crystal, system, theory, remark, result
(30-31)[1-210] symmetric tilt grain boundary in hcp Ru, "loaded normal to the GB at 0 K, lateral dimensions fixed, 60-site bicrystal, minimum width 2.7 Å, GB spacing 12 Å, 450 eV cutoff, strain relative to the clean bicrystal length, tension positive", PBEsol, a lower structure of the boundary may exist; the cell's two boundaries interact, tensile stress at 0% strain 0.5 GPa; tensile stress at 3% strain 13.8 GPa; tensile stress at 6% strain 22.7 GPa; tensile stress at 9% strain 26.4 GPa; tensile stress at 12% strain 30.2 GPa; tensile stress at 15% strain 32.9 GPa
perfect crystal of C11b MoSi2, "uniaxial extension normal to (101), 0 K, transverse dimensions held constant, no shearing, minimal periodic cell forbids slip, + = tension", PBEsol, -, tensile stress at 30% strain 40.9 GPa